First-principles data

According to r2SCAN on HSE06 geometries, Mg on Hf's site next to N on O's site in HfO2 in Pca21 (charge +2, spin 1/2, on the O site with 3 Hf at a mean 2.10 Å, about C1 symmetry, nucleus: O with 4 Hf at 2.10 to 2.34 Å, 3.63 Å from the atom with the most spin) (remark: the electron may be partly the host's own; in a test radical the isotropic part was over 25% off the all-electron value) has a ¹⁷O isotropic hyperfine coupling constant of -3.62 MHz and a uniaxial hyperfine constant b of the oxygen-17 nucleus (A∥ = a + 2b) of -1.60 MHz. At the DD-PBE0 on HSE06 geometries level, a nearest-neighbor Zn_Al–Zn_Al pair in alpha-aluminum(III) oxide in R-3c (charge 0, spin 1, about Ci symmetry, nucleus: O with 3 Al at 1.83 to 1.94 Å and 1 Zn at 1.91 Å, 3.01 Å from the atom with the most spin, mean of 2 alike) (remark: HSE06, which gave the structure, may spread the hole too far) shows a ¹⁷O isotropic hyperfine coupling constant of -3.08 MHz, a uniaxial hyperfine constant b of the oxygen-17 nucleus (A∥ = a + 2b) of -2.77 MHz, an oxygen-17 quadrupole coupling constant (QCC) of 2.30 MHz and a net spin within the atom's Voronoi cell of 0.029 electrons. According to DD-PBE0 on HSE06 geometries, Rh on Zr's site in monoclinic ZrO2 in P21/c (charge -2, spin 1/2, about C1 symmetry, nucleus: O with 3 Zr at 2.08 to 2.16 Å, 2.56 Å from the atom with the most spin) (remark: this charge is never the stable one) has a ¹⁷O isotropic hyperfine coupling constant of -36.2 MHz, a uniaxial hyperfine constant b of the oxygen-17 nucleus (A∥ = a + 2b) of -4.52 MHz, an oxygen-17 quadrupole coupling constant (QCC) of -0.66 MHz and a net spin within the atom's Voronoi cell of 0.037 electrons.